First-principles data

RPBE//rev-vdW-DF2 run on Zn(C2H5)F* dissociation into ZnF* and C2H5* on Mo(110) (remark: this method puts whole depositions too far uphill) finished: reaction energy (each species adsorbed separately) = -0.87 eV
rev-vdW-DF2 run on the reaction AlCpCl* → AlCl* + (Cp)* on Al-terminated θ-CuAl2(001) (remark: this method puts whole depositions too far uphill) finished: reaction energy (each species adsorbed separately) = 0.04 eV
RPBE//rev-vdW-DF2 run on reaction of Al(CH3CH(CH2)CH3)2* with RuCl4* to form Al(CH3CH(CH2)CH3)2Cl* and RuCl3* on Al-terminated RuAl(100) (remark: this method puts whole depositions too far uphill; a bond is so stretched that an adsorbate may be little more than its pieces) finished: reaction energy (each species adsorbed separately) = -0.74 eV
optB88-vdW//rev-vdW-DF2 run on Ir(111) surface reaction step IrF6(s) + AlH3(s) → IrF5(s) + AlH3F(s), with (s) denoting an adsorbed surface species (remark: this method puts whole depositions too far uphill; a bond is so stretched that an adsorbate may be little more than its pieces) finished: reaction energy (each species adsorbed separately) = -3.00 eV